First-principles data

formula; space group; functional; result
Cm2SiO4(CO3); P-1; DFT (r2SCAN); "hole effective mass at 16° from [1−10] 4.2 mₑ; hole effective mass at 17° from [110] 7.5 mₑ"
CaMn2As2; I4/mmm; DFT (r2SCAN); "hole eff. mass (ab plane) 2.1 mₑ; mh* along c 0.37 mₑ"
C12H8N4O; Fdd2; r2SCAN+rVV10; "m*h,b 9.2 mₑ; mh* (∥ a) 14 mₑ; mh* along c 23 mₑ"
C9H16DyNaO9; P-1; r2SCAN+rVV10; mh* (∥ a) 15 mₑ
C18H12BrN5O; P-1; r2SCAN+rVV10; "hole effective mass at 14° from [110] 16 mₑ; valence-band hole effective mass at an angle of 22° to the reciprocal axis a* 20 mₑ"
Sr2NBr; P6_3/mmc; r2SCAN+rVV10; hole eff. mass (ab plane) 10 mₑ
Li2Sn3Br8; C2/m; r2SCAN+rVV10; "hole effective mass at 2° from [10−1] 0.78 mₑ; hole effective mass at 21 degrees from the direction perpendicular to the ab plane 2.1 mₑ; m*h,b 2.8 mₑ"
La13Gd3O24; C2; DFT (r2SCAN); "valence-band hole effective mass at an angle of 7° to the reciprocal axis a* 7.2 mₑ; m*h,b 9.6 mₑ; hole effective mass at 7 degrees from the crystallographic c direction 11 mₑ"
Zr-umbite (K2ZrSi3O9·H2O); -; DFT (r2SCAN); "mh* (∥ a) 4.4 mₑ; m*h,b 20 mₑ; mh* along c 43 mₑ"
Ba4Mn3HfO12; R-3m; r2SCAN+U; "hole eff. mass (ab plane) 2.6 mₑ; mh* along c 4.1 mₑ"
Ba3ZnB5O10(PO4); Pmn2_1; DFT (r2SCAN); "m*h,b 12 mₑ; mh* (∥ a) 34 mₑ; mh* along c 49 mₑ"
RbNaAu2Se2; Amm2; r2SCAN+rVV10; "mh* (∥ a) 0.63 mₑ; m*h,b 0.88 mₑ; mh* along c 2.3 mₑ"
Cs4AmO4; C2/m; DFT (r2SCAN); "m*h,b 0.51 mₑ; mh* (∥ a) 44 mₑ"
CuMg14ZnO16; Pmmm; DFT (r2SCAN); "mh* (∥ a) 2.0 mₑ; mh* along c 8.0 mₑ"
RbY(NH2)4; C2/c; DFT (r2SCAN); "hole effective mass at 13 degrees from the direction perpendicular to the ab plane 3.8 mₑ; effective hole mass along a direction 13° from the a axis 8.2 mₑ; m*h,b 11 mₑ"
CsCmO2; P63/mmc; DFT (r2SCAN); hole eff. mass (ab plane) 4.9 mₑ